DFT results

Task: estimate the DFT-PBEsol result for a neutral C vacancy in V4InAlC2 (space group P-6m2) (32-atom cell).
Answer: DOS near E$_F$ (about ±0.4 eV) 0.679 states/eV per atom

Task: estimate the HSE03 result for a scandium substitutional on hafnium in orthorhombic ordered HfTa$_{0.5}$Nb$_{0.5}$Ge (space group Immm, orthorhombic) (1/10 substitution).
Answer: DOS near E$_F$ (about ±0.4 eV) 0.435 states/eV per atom

Task: estimate the DFT (r2SCAN) result for neutral interstitial fluorine in monoclinic Ge$_5$Si$_2$C (space group Pm, monoclinic) (supercell of 32 atoms).
Answer: DOS near E$_F$ (about ±0.4 eV) 0.126 states/eV per atom

Q: What does DFT-PBEsol give for orthorhombic Ta$_3$TiRu$_4$Ni$_4$Pt$_4$ (space group Immm, orthorhombic)?
A: The DOS near E$_F$ (about ±0.4 eV) is 0.747 states/eV per atom and the enthalpy of mixing ΔH$_{mix}$ from the Pmmm end members TaRuNiPt and TiRuNiPt is -3.995 meV per atom.